Simulation summary

## magnesium hafnate [P4mm]
SevenNet-0 (machine-learned potential) results
formation energy per atom: -2.89 eV atom⁻¹

## InGa4P2As3 [Imm2], under uniaxial strain of -3% in the [010] direction
GFN1-xTB (tight binding) results
cell volume per atom: 23.3 A^3/atom

## Rb2TlScCl6 [P4/mmm]
r²SCAN results
unit-cell parameter a: 5.491 angstrom
c: 11.03 angstrom
mass density: 3.160 g/cm^3
average nearest-neighbor distance: 2.797 angstrom

## KZnInCl6 [P312]
SevenNet-0 (machine-learned potential) results
elastic modulus C44: 5.39 GPa
Poisson's ratio νH in the Hill approximation: 0.325
longitudinal sound velocity vl (polycrystalline): 2.955 km s⁻¹
polycrystalline shear wave velocity: 1.505 km s⁻¹
θD from the mean sound velocity: 163.2 K

## InGa4P4Sb [Imm2]
GGA-PBEsol results
lowest q = 0 optical phonon frequency ν_opt (minus sign if imaginary): 32.82 1/cm

## In2Al2SbAs3 [Cmmm]
GGA-PBEsol results
cell volume per atom: 21.7 A^3/atom

## HfZrPdS6 [P1], under biaxial strain of -2% in the (010) plane
HSE06+D3 results
unit-cell parameter a: 3.357 angstrom
b lattice parameter: 6.148 angstrom
c: 9.689 angstrom
mass density: 5.046 g/cm^3
average nearest-neighbor distance: 2.311 angstrom
shortest bond length from Pd to its first coordination sphere: 2.322 angstrom

## Hf2Zr2S5Te3 [Pm]
rev-vdW-DF2 results
cell volume per atom: 25.6 A^3/atom

## TaVAu4Ni2 [C222]
GGA-PBEsol results
average DOS within approximately ±0.2 eV of the Fermi level: 0.935 states/eV per atom
spin polarisation in the vicinity of the Fermi level: 27.71 %
maximum atom-resolved spin moment: 1.852 μB

## In2SSe2 [R3m]
rVV10 results
cell volume per atom: 25.2 A^3/atom

## UGa3 [Pm-3m]
r²SCAN results
average DOS within approximately ±0.4 eV of the Fermi level: 0.466 states/eV per atom
maximum atom-resolved spin moment: 2.222 μB
measured: ordered moment 0.9 μB (for U, magnetically ordered state)

## Ti3HfO [Pm-3m]
r2SCAN+rVV10 results
formation energy per atom: -1.18 eV atom⁻¹

## NaCuCdS2 [P3m1], at 4.5 gigapascals
GGA-PBEsol results
electron band mass: 0.13 mₑ

## CsRbNaAs [P6_3mc], at 2 gigapascals
r²SCAN results
cell volume per atom: 34.2 A^3/atom

## La4GeSi3 [Pmm2], under biaxial strain of +0.75% in the (001) plane
r²SCAN results
calculated bandgap: 0.00 eV

## HfSn2TiS8 [C2/m], under biaxial strain of +2.4% in the (001) plane
r²SCAN results
cell volume per atom: 23.6 A^3/atom

## Hf3Se4Te2 [C2/m], at 2 gigapascals
vdW-DF-cx results
average DOS within approximately ±0.2 eV of the Fermi level: 0.127 states/eV per atom

## Mg6GeO8 [Fm-3m], under biaxial strain of +0.8% in the (001) plane
mTASK results
calculated Eg (direct): 6.905 eV

## alpha-yttrium fluorosulfide [P4/nmm]
HSE results
strong-absorption onset (α = 10 μm⁻¹): 4.027 eV
589 nm reflectivity: 18.90 %
RI at 589 nm: 2.538
extinction coefficient k at 589 nm: 0.001
RI at 193 nm: 3.315
extinction coefficient k at 193 nm: 1.445

## Zr2FeCo [P4/mmm]
MACE-MPA-0 (machine-learned potential) results
G_Hill: 45.88 GPa
isotropic Young's modulus in the Voigt–Reuss–Hill (VRH) scheme: 122.9 GPa
elastic modulus C11: 216.9 GPa
elastic modulus C12: 90.99 GPa
elastic modulus C13: 85.33 GPa
elastic modulus C33: 190.3 GPa

## Mn2CrTe6 [C2/m]
rev-vdW-DF2 results
cell volume per atom: 25.3 A^3/atom

## HgSiSe [P3m1]
WC results
cell volume per atom: 21.3 A^3/atom

## Ge4SeTe3 [Pm]
evGW0@r2SCAN results
calculated bandgap: 0.23 eV

## C18H10Br2N2O4 [P2_1/c], at 2 gigapascals
rVV10 results
remark: doubtful: the cell's symmetry or starting geometry may have kept it from a lower structure
lowest q = 0 optical phonon frequency ν_opt (minus sign if imaginary): 37.85 1/cm

## Ni7SnAl4 [P-3m1]
OFR2 results
remark: doubtful: it includes the strain energy of another functional's geometry
formation energy per atom: -0.40 eV atom⁻¹

## Co4PtAl5 [P4/mmm], +1.6% biaxial strain in the (001) plane, other dimensions held
optB88-vdW results
calculated bandgap: 0.00 eV

## H-phase Ti2AlC, under biaxial strain of +4.5% in the (10-10) plane
SevenNet-l3i5 (machine-learned potential) results
cell volume per atom: 14.8 A^3/atom

## Ca3CdZn2N2As2 [Pm]
r²SCAN results
cell volume per atom: 18.9 A^3/atom

## Nb5W4 [P-3m1]
PET-OMat-S (machine-learned potential) results
K0: 218 GPa

## V7Zn [I4/mmm]
DFT-LDA results
calculated bandgap: 0.00 eV

## Ti6IrBi [Pm-3], at 6 gigapascals
HISS results
average DOS within approximately ±0.2 eV of the Fermi level: 0.273 states/eV per atom

## Hf3ZrPd4Ge4 [Pm], +1% biaxial strain in the (001) plane
optB88-vdW results
calculated bandgap: 0.00 eV